First-principles data

When YTi5Al4 (P4/mmm, tetragonal) is calculated with HSE, the density of electronic states g(E) within roughly 0.2 eV on either side of the Fermi level is 0.620 states/eV per atom.
When Zr3S3Se2Te (P3m1, trigonal) is calculated with HSE, the density of electronic states g(E) within roughly 0.2 eV on either side of the Fermi level is 0.154 states/eV per atom.